DFT results

* BiLiCs2 in No. 63, Te_Bi, 1/8 substitution: HSE06 substitution energy -0.9 eV